clean monoclinic ZrO2(-111) slab, C atom (in C4H9O; bonded to O and 3 C) of reacted tBuOH (split into C4H9O (on Zr) and H (on O)), adsorbed at an areal density of 0.75/nm²
functional: r2SCAN+rVV10
remark: other products may be lower
bonded C–O distance: 1.43 Å
d_min(C–C): 1.52 Å
longest C–C bond: 1.53 Å
height relative to the topmost heavy atom of the surface before adsorption: 2.2 Å

bare cubic TaN(100), distorted, C atom (bonded to O and 2 C, and to Ta of the surface) of intact adsorbed acetone, coverage 0.65 per nm²
functional: r2SCAN+rVV10
remark: the thin slab distorts; the surface is metastable, as it has a lower form
bonded C–O distance: 1.49 Å
bond distance R(C–C): 1.52 Å
C–Ta bond length to the surface: 2.29 Å
height relative to the topmost heavy atom of the surface before adsorption: 1.6 Å

HZO [Pc, monoclinic], C_O–La_Zr, polar ortho. phase, Hf and Zr (001) planes stacked alternately, O site of coordination number 4, net charge -1, C1 defect symmetry
functional: RPBE at r2SCAN's lattice
C-O bond distance at the defect site: 1.564 Å

Si0.5Ge0.5(100) with all dimers as OH–Si–Ge–H, alternating in orientation along the row, C atom (in C5H2F6O2; bonded to O and 2 C, and to Ge of the surface) of reacted hexafluoroacetylacetone (enol) (inserted into a surface Ge-Si bond), adsorbed at an areal density of 0.82/nm²
functional: r2SCAN+rVV10
remark: one random arrangement of the alloy; other products may be lower
bonded C–O distance: 1.42 Å
d_min(C–C): 1.50 Å
longest C–C bond: 1.53 Å
C–Ge bond length to the surface: 2.06 Å
height relative to the topmost heavy atom of the surface before adsorption: 0.2 Å

uncovered (100) face of copper, C atom (bonded to O and Mo; one of 4 alike) of intact adsorbed Mo(CO)6, adsorbed at an areal density of 0.99/nm²
functional: r2SCAN+rVV10
remark: at best metastable, as a reacted form is lower
bonded C–O distance: 1.14 Å
bonded C–Mo distance: 2.00 Å
height relative to the topmost heavy atom of the surface before adsorption: 3.9 Å